First-principles data

According to PET-OMat-S (machine-learned potential), SrAgAsO4 (Cmcm) has a shear modulus (Hill average) of 25.24 GPa, a Young's modulus (Hill average) of 68.00 GPa, a Poisson's ratio (Hill average) of 0.347, a longitudinal speed of sound in a polycrystal of 4.636 km/s, a transverse speed of sound in a polycrystal of 2.244 km/s and an elastic Debye temperature of 299.1 K.